Compound  Space group  Case  Functional  Result
ZrSiS  P4/nmm  -  r2SCAN  shear modulus (Hill average) 94.43 GPa; Young's modulus (Hill average) 229.2 GPa; elastic constant C11 270.4 GPa; elastic constant C12 71.46 GPa; elastic constant C13 79.27 GPa; elastic constant C33 205.6 GPa
CdZn2O3  R3  at 5 GPa  HSE06@PBE  computed band gap 1.82 eV